Calculated properties

| crystal | space group | case | method | remark | calculated bandgap energy [eV] | measured |
|---|---|---|---|---|---|---|
| NaBaBO3 | C2/m | - | QSGW | - | 7.5 | - |
| (100)-oriented Sr2InSn surface | P21/m | 12.5 Å slab | r2SCAN+SOC | - | 0.0 | - |
| SrCu | - | (11-20) film, about 8 Å thick, with Li for the outermost Cu | optB88-vdW | - | 0.0 | - |
| ordered Sb2Se1.5Te1.5 | Cm | - | rev-vdW-DF2 | doubtful: the gap is so narrow that the bands may be crossed or inverted | 0.1 | Sb2Se1.5Te1.5 (alloy): optical gap 0.09 eV (optical properties) |